Computed values

We ran B2GP-PLYP-D3(BJ)//ωB97X-D3(BJ) on the gas-phase dissociative electron attachment e⁻ + SiH2(iBu) → SiH(iBu)⁻ + H (remark: not checked against measurements) and found that its thermochemical threshold at 0 K is 2.11 eV. When the reaction SiH2(g) + NH2* → NH(SiH3)* (insertion in a surface bond) at a surface Ga atom on H-passivated GaN(0001), except at the reaction site (H on three top atoms in four, a neighbouring Ga bears H, 1.05 nm² cell) is calculated with r²SCAN+rVV10 (remark: the surface rearranged as it relaxed), the Bader charge on the reacting N atom in the transition state is -1.54 e, the Bader charge on the reacting H atom in the transition state is -0.06 e and the Bader charge on the reacting Si atom in the transition state is 2.04 e. We ran PBEsol on r²SCAN geometries on Pd on Al's site at the antiphase boundary on (110) in RhAl (space group Pm-3m) (with a shift of 1/2[1-11], after sliding sideways from the ideal structure) (remark: not checked against measurements; the reference site may not be converged) and found that its ΔE_seg (site adjacent to the fault plane, nearest position, negative = segregation favored) is 0.176 eV. When the gas-phase ion-pair formation e⁻ + GeH3(iPr) → GeH2(iPr)⁺ + H⁻ + e⁻ is calculated with CCSD(T)//ωB97X-D3(BJ) (remark: not checked against measurements), the thermochemical threshold at 0 K is 10.00 eV. We ran r²SCAN on a metal with a share of the trapped electrons at an O vacancy (charge 0) in amorphous InGaZnO4 generated with a cooling rate of 270 K/ps (remark: such values missed their lab check; a learned potential made the glass; some sites may ionize in a larger cell; some sites aren't minima in HSE06; some sites include a lasting rearrangement of the glass) and found that its arithmetic mean of the unsigned ⁷¹Ga quadrupole couplings C_Q (eQV_zz/h) at 20 such gallium sites is 19.3 MHz, its lower end of the range of unsigned ⁷¹Ga quadrupole couplings C_Q at 20 such gallium sites is 7.4 MHz, its absolute ⁷¹Ga C_Q (highest of 20 sites where that metal is Ga) is 33.8 MHz, its site-to-site variation (1σ) in the magnitude of the ⁷¹Ga nuclear quadrupole coupling constant C_Q among 20 gallium sites is 6.3 MHz, its size of the quadrupole coupling C_Q of ⁷¹Ga (mean over the 16 sites where it's bonded to 3 O) is 19.6 MHz and its size of the quadrupole coupling C_Q of ⁷¹Ga (mean over the 4 sites where it's bonded to 4 O) is 18.0 MHz. When the gas-phase reaction vtms → CH3CHCH2 + Si(CH3)2 (vtms: vinyltrimethylsilane, SiC5H12) is calculated with r²SCAN-D4//PBE0-D3(BJ) (remark: not checked against measurements), the reaction enthalpy Δ_rH at T = 298 K is 274.7 kJ/mol. When 2-atom Mo nucleus on a W(110) substrate (lowest flat-lying form) is calculated with r²SCAN+rVV10, the shortest Mo-Mo distance in the cluster is 2.43 angstrom, the d_min to surface W is 2.45 angstrom, the Σq_Bader over the cluster atoms is -0.15 e, the Hirshfeld net spin population N↑ − N↓ of the cluster is 0.0 μ_B and the cluster adhesion energy referenced to the unrelaxed gas-phase cluster in its supported shape (positive means bound) is 8.75 eV. We ran RPBE ΔSCF on r²SCAN+rVV10 geometries on a Ti atom (in Cl3Ti; bonded to 3 Cl, and to 3 N of the surface) of the adsorbed product of the step N-H* + TiCl4 → N-TiCl3* + HCl on NH-terminated TiN(111) (1 ML of NH on the sites of the next N layer) (coverage 1.08 per nm²) (remark: its lab check passed, but had no case like this; an idealized termination; its calibration, in a metal, may not carry over; the product may have lower forms; less sure for a transition metal in a compound) and found that its Ti 2p3/2 core-level binding energy (CLBE, Fermi-level reference, aligned to one measured peak) is 455.74 eV. When the second transition state in the aqueous cleavage of the Si-O bond of Si(OH)F2-OSiH3 (a cluster model of SiO2) by HF (3 further explicit waters, etchant at 1 mol/L, associative path; at this point: H transfer) is calculated with ωB97M-V/SMD//B3LYP-D4, the Si-O Wiberg bond order (bond to the leaving group) is 0.44, the intrinsic atomic orbital partial charge on the central silicon atom is 2.02 e and the IAO partial charge of the leaving oxygen atom is -0.90 e. We ran LAK on r²SCAN geometries on a Zn atom (bonded to 4 O; 2.84 Å from the defect) at interstitial H (charge -1; as a hydroxyl; nearest metals Zn at 2.4 Å, Zn at 2.5 Å, Zn at 2.8 Å, In at 2.9 Å and Ga at 2.9 Å) in amorphous In-Ga-Zn oxide (In:Ga:Zn = 1:3:2) (remark: such values missed their lab check; a learned potential made the glass; metals trap two of the electrons, and in HSE06 such forms are almost never as stable as charge +1) and found that its ⁶⁷Zn quadrupolar coupling constant C_Q is 13.2 MHz. When the aqueous cleavage of the Zr-O bond of ZrF3-OZr(OH)3 (a cluster model of ZrO2) by acid hydrolysis with H3O⁺ (3 further explicit waters, etchant at 1 mol/L, hydrolysis) is calculated with LC-ωPBE-D3(BJ)/SMD//B3LYP-D4 (remark: this method missed its lab check; includes the metal's uptake of water; the metal may hold too few waters; forms with a further bridge, which can be much lower, were left out), the reactant-complex free energy at 25 °C, referenced to the free reactants is -112.5 kJ/mol, the Gibbs energy of activation Δ‡G from separated reactants (zirconium–oxygen bond cleavage, T = 25 °C) is -60.7 kJ/mol and the relative Gibbs energy of the post-reaction complex (25 °C, separated reactants as zero) is -83.3 kJ/mol. When molybdenum on Si sites in the tetragonal MoSi2(110) / N-terminated TiN(111) coincidence interface (one antisite atom per 0.71 nm², matched at 4:9 surface cells, rotated by 0.1°, TiN strained by 0.9% and 0.6%) is calculated with r²SCAN (remark: this method missed its lab check; an idealized interface, with no sites tried inside the TiN; the fracture surfaces are metastable), the ΔW_sep per antisite (Rice–Wang), antisite on the TiN fracture surface, negative if embrittling is -0.07 eV and the antisite-induced change in the work of separation per area, TiN fracture surface is -0.02 J/m².